Task: estimate the mBEEF result for Zr2NbMo3 (space group R-3m).
Answer: volume 18.3 Å³ per atom

Task: estimate the DFT-PBEsol result for Sn5C4O (space group Immm).
Answer: energy of formation 0.71 eV per atom

Q: What does DFT-PBEsol give for BaMn2F6 (space group P-31m) (spins parallel)?
A: The calculated band gap is 1.93 eV.

Q: What does DFT (r2SCAN) give for ordered Mn2HgSe0.5Te2.5 (space group Cm) (on the lattice of Cd4Hg2SeTe5)?
A: The net moment is 1.67 μB per atom.

Q: What does DFT (r2SCAN) give for Ba2Ir3O8 (space group C2/m)?
A: The lattice constant a is 11.93 Å, the lattice constant b is 6.471 Å, the lattice constant c is 5.465 Å, the density is 8.228 g/cm³, the mean distance to the nearest neighbour is 2.095 Å and the β of the conventional cell is 110.5 °.

Q: What does WC give for Ni3AgIn4 (space group Im-3m)?
A: The volume is 16.0 Å³ per atom.

Task: estimate the HSEsol+SOC result for Mg5Ru4In (space group P4/mmm).
Answer: density of states within about 0.2 eV of the Fermi level 0.520 states/eV per atom

Task: estimate the DFT-PBEsol result for Cd2CrAl3O8 (space group R-3m) (+2.25% shear strain between [11-20] and [0001]).
Answer: net moment 0.21 μB per atom

Task: estimate the PBEsol+DMFT result for Cu2MoCl6 (space group R-3).
Answer: largest lasting moment of a d shell in the paramagnet 2.086 μB and largest instantaneous moment of a d shell 2.546 μB

Task: estimate the DFT (LDA) result for RbMnS2 (space group I-4m2) (on the lattice of RbMnSe2).
Answer: net moment 0.97 μB per atom

Q: What does hybrid DFT (HSE06) give for NiTa3Nb2Ru6 (space group P4mm)?
A: The energy of formation is -0.40 eV per atom.

Q: What does DFT-PBEsol give for TlCaSbBr6 (space group P312)?
A: The volume is 35.9 Å³ per atom.

Task: estimate the PET-OMAD-S (machine-learned potential) result for Ge3Si2C (space group P3m1) (+1% biaxial strain in the (10-10) plane).
Answer: volume 18.2 Å³ per atom

Q: What does hybrid DFT (HSE06) give for CsBrCl2 (space group P63/mmc) (+1% biaxial strain in the (0001) plane)?
A: The lattice constant a is 5.766 Å, the lattice constant c is 14.56 Å, the density is 2.248 g/cm³, the mean distance to the nearest neighbour is 2.679 Å, the shortest distance from Br to its first shell of neighbours is 2.387 Å and the longest distance from Br to its first shell of neighbours is 2.387 Å.

Q: What does PET-OMAD-S (machine-learned potential) give for TiP-type HfAs (space group P63/mmc)?
A: The volume is 19.3 Å³ per atom.

Task: estimate the DFT (r2SCAN) result for Ca2Si3O8 (space group C2/m) (-0.5% biaxial strain in the (001) plane).
Answer: onset of strong absorption (10 per μm) 6.841 eV, reflectance at 589 nm 7.695 %, refractive index at 589 nm 1.768, extinction coefficient at 589 nm 0.000, refractive index at 193 nm 2.050 and extinction coefficient at 193 nm 0.090